First-principles data

formula & case & method & remark & potential energy (relative to the slab at rest and the projectile far away) [eV] \\
\hline
rearranged form of bare β-Si3N4(0001) & one impact of a neutral 25 eV N atom, incident along the normal, on a line that passes 1.78 Å from N 0.8 Å below the top and 0.46 Å from Si 1.9 Å below the top, slab at 0 K, at the moment of the greatest force on the projectile & PBEsol on r2SCAN geometries & not checked against measurements; one trajectory, not a mean & 14.96 \\
α-cristobalite SiO$_{2}$ (101) with 4.9 Q3 silanols/nm², after 2.5 HCl/nm² was added & one impact of a neutral 25 eV Ar atom, incident along the normal, aimed at a point 0.1 Å from the highest Si atom, on a line that passes 1.16 Å from H 0.5 Å above the top and 0.81 Å from O 0.1 Å below the top, slab at 0 K, at the moment of the greatest force on the projectile & HSE06 on r2SCAN geometries & not checked against measurements; one trajectory, not a mean & 7.07 \\
fluorinated m-HfO$_{2}$($\bar{1}$11) (18.3 F/nm²) & one impact of a neutral 25 eV Kr atom, incident along the normal, aimed at a point 0.1 Å from the highest Hf atom, on a line that passes 0.54 Å from F 1.8 Å above the top and 0.10 Å from Hf at the top, slab at 0 K, at the moment of the greatest force on the projectile & RPBE on r2SCAN geometries & not checked against measurements; one trajectory, not a mean & 7.07 \\
adsorbate-free buckled-dimer Si(100)-p(2×2) surface & one impact of a neutral 50 eV Ne atom, incident along the normal, aimed at a point 0.1 Å from the highest Si atom, on a line that passes 0.10 Å from Si at the top and 1.82 Å from Si 1.4 Å below the top, slab at 0 K, at the moment of the greatest force on the projectile & r2SCAN+rVV10 on r2SCAN geometries & not checked against measurements; the pseudopotentials make the closest collision's repulsion too low; one trajectory, not a mean & 27.67 \\
p(2×1)-O/Mo(110) with O at 0.5 ML in 3-fold hollow sites & one impact of a neutral 50 eV Ar atom, incident at 30° from the normal, on a line that passes 0.18 Å from Mo at the top and 1.82 Å from O 1.1 Å above the top, slab at 0 K, at the moment of the greatest force on the projectile & r2SCAN+rVV10 on r2SCAN geometries & not checked against measurements; one trajectory, not a mean & 36.00 \\
adsorbate-free Si$_{0.5}$Ge$_{0.5}$(100) with p(2×2) dimer buckling & one impact of a neutral 50 eV Ar atom, incident at 75° from the normal, on a line that passes 1.37 Å from Ge 1.4 Å below the top and 1.78 Å from Si 0.9 Å below the top, slab at 0 K, at the moment of the greatest force on the projectile & RPBE on r2SCAN geometries & not checked against measurements; one trajectory, not a mean & 6.01 \\
single free-standing layer of hexagonal BN & one impact of a neutral 15 eV Ar atom, incident along the normal, aimed at a point 0.1 Å from the highest B atom, on a line that passes 0.10 Å from B at the top and 1.38 Å from N at the top, slab at 0 K, at the moment of the greatest force on the projectile & PBEsol on r2SCAN geometries & not checked against measurements; one trajectory, not a mean & 8.04 \\